First-principles data

Task: estimate the crystal optics for second-harmonic generation (r2SCAN's bands, shifted to HSE06's gap) result for VTl3O4 (P6_3) (wavelength: 1550).
Answer: refractive-index anisotropy at 1550 nm 0.058 and shortest phase-matched second-harmonic wavelength 925 nm